{"formula": "orthorhombic Ta2Nb2Pt5", "sg": "Immm", "xc": "vdW-DF-cx", "remark": "doubtful: it includes the strain energy of another functional's geometry", "enthalpy of mixing ΔH_mix from the I4/mmm end members Ta4Pt5 and Nb4Pt5 [meV per atom]": -0.795}